First-principles data

At the HSE06 level, CuRh<sub>2</sub>Ta (Pmmm, No. 47) shows a calculated band gap of 0.0 eV.

At the rVV10 level, At2Cl (C2) shows a shear modulus (Hill average) of 4.85 GPa, a Young's modulus (Hill average) of 13.12 GPa and a Poisson's ratio (Hill average) of 0.353.

At the PET-MAD-S 1.6 (machine-learned potential) level, GaCuMg<sub>4</sub> (I422, No. 97) shows a formation energy of -0.1 eV per atom.

According to r2SCAN+SOC, TlRbTeSe<sub>4</sub> (Cm, No. 8) (fixed KTlTeSe<sub>4</sub> cell) has a calculated band gap of 0.9 eV.

At the BEEF-vdW level, WRu5Si4 (P4/mmm) shows a formation energy of -0.5 eV per atom.

According to PET-OMAD-S (machine-learned potential), RhW<sub>4</sub> (I4/m, No. 87) has a shear modulus (Hill average) of 96.21 GPa, a Young's modulus (Hill average) of 260.4 GPa, an elastic constant C11 of 412.0 GPa, an elastic constant C12 of 201.8 GPa, an elastic constant C13 of 264.9 GPa and an elastic constant C33 of 380.8 GPa.

According to HSEsol, Ca<sub>3</sub>PN<sub>3</sub> (P4/mmm, No. 123) (fixed Ca<sub>3</sub>BN<sub>3</sub> cell) has a calculated band gap of 0.0 eV.

At the r2SCAN level, In<sub>2</sub>Pt<sub>3</sub>Sr (P6/mmm, No. 191) shows a lowest optical phonon at the zone centre (negative if imaginary) of -50.10 cm⁻¹.

According to LAK, GaB<sub>3</sub>Sb<sub>3</sub>As (Pmm2, No. 25) has a formation energy of 0.2 eV per atom.

According to HSE06+D3, triiodoborane (BI<sub>3</sub>) (P6<sub>3</sub>/m, No. 176) (under 8 GPa pressure) has a change in volume of -38.13 %.

At the HSE06 level, Hf2PtPd (Cmmm) (remark: doubtful: it includes the strain energy of another functional's geometry) shows a formation energy of -0.9 eV per atom.

According to PET-OMAD-S (machine-learned potential), MgPt6Pd (Fm-3m) has a longitudinal speed of sound in a polycrystal of 4.328 km/s, a transverse speed of sound in a polycrystal of 2.079 km/s and an elastic Debye temperature of 283.0 K.

According to PET-OMat-S (machine-learned potential), Cu<sub>3</sub>Zr<sub>2</sub>Si (R-3m, No. 166) has a shear modulus (Hill average) of 63.74 GPa, a Young's modulus (Hill average) of 163.6 GPa, an elastic constant C11 of 220.7 GPa, an elastic constant C12 of 91.63 GPa, an elastic constant C13 of 75.57 GPa and an elastic constant C33 of 208.7 GPa.

At the PBEsol level, CaSiF6 (Fm-3m, No. 225) (remark: doubtful) shows a hole mass (harmonic mean over directions) of 4.676 m_e.

At the PET-MAD-S 1.6+D3(BJ) (machine-learned potential) level, Ga7AlAs7Bi (R3m) (remark: without LO-TO splitting) shows a highest zone-center phonon of 379 cm⁻¹.

At the HSE06 level, GeV<sub>2</sub>S<sub>4</sub>Se<sub>2</sub> (P-3m1, No. 164) (remark: doubtful: it includes the strain energy of another functional's geometry) shows a formation energy of -0.7 eV per atom.

According to HSEsol, Cu<sub>2</sub>Hf<sub>3</sub> (I4/mmm, No. 139) (under 4 GPa pressure) has a volume of 17 Å³ per atom.

According to HSE06, chalcopyrite BeSiN2 (I-42d) (+1.5% biaxial strain in the (100) plane) has a calculated band gap of 4.8 eV.

At the PBEsol level, BC8 elemental silicon (shear strain of +3.6% between the [001] and [110] directions) shows an energy relative to the unstrained cell of 4.664 meV/atom and a shear stress of 2.285 GPa.

At the PET-OMAD-S+D3(BJ) (machine-learned potential) level, SnMgBaSe<sub>4</sub> (P4/nbm, No. 125) shows a shear modulus (Hill average) of 13.48 GPa, a Young's modulus (Hill average) of 34.55 GPa, an elastic constant C11 of 51.46 GPa, an elastic constant C12 of 13.27 GPa, an elastic constant C13 of 11.78 GPa and an elastic constant C33 of 61.45 GPa.

According to PBEsol, Al<sub>4</sub>IrRh<sub>3</sub> (P4/mmm, No. 123) has a phonon-limited resistivity at 300 K of 5 μΩ cm.

At the rVV10 level, Sn2PtSe6 (P-3m1) shows a lowest optical phonon at the zone centre (negative if imaginary) of 22.37 cm⁻¹.

According to r2SCAN, Cu<sub>2</sub>CdSiSe<sub>4</sub> (I-42m, No. 121) has a calculated smallest direct gap of 0.746 eV.

According to r2SCAN, Al<sub>4</sub>NiTi (Amm2, No. 38) has a lattice constant a of 3.834 Å, a lattice constant b of 3.925 Å, a lattice constant c of 11.50 Å, a density of 4.117 g/cm³ and a mean distance to the nearest neighbour of 2.581 Å.